DFT results

Formula; Symmetry; Theory; Result
ordered W0.5Mo0.5Ru; Cmmm, orthorhombic; LDA; "electronic density of states near the Fermi level (within about 0.2 eV) 0.982 states/eV per atom; mean Fermi speed 5.265 10⁵ m/s"
CaMgSbCl; R-3m, rhombohedral; HSE06+D3; computed min. direct gap 2.669 eV